DFT results

According to r2SCAN+rVV10, NbMo3S6Se2 (Pm) (remark: doubtful: it includes the strain energy of another functional's geometry) has a ΔHf of -1.01 eV atom⁻¹.